Q: What does r²SCAN give for an O atom (bonded to 1 Ga and 2 Zn; 3.31 Å from the defect) at an O vacancy (charge +2; the missing O was bonded to 1 Ga and 2 Zn; nearest metals Ga at 2.0 Å, Ga at 3.0 Å, Zn at 3.0 Å, Zn at 3.0 Å and Ga at 3.1 Å) in melt-quenched amorphous InGaZnO4 (quench rate 270 K/ps) (remark: not checked against measurements; a learned potential made the glass; includes a lasting rearrangement of the glass; without the cell's charged background, about 0.2 eV higher per unit of positive charge; with the core hole its sign may differ)?
A: The initial-state contribution to the O 1s binding energy shift from the average over O atoms in the defect-free film is 0.01 eV and the ΔEB(O 1s, initial state) with respect to the same site in the defect-free cell is 0.25 eV.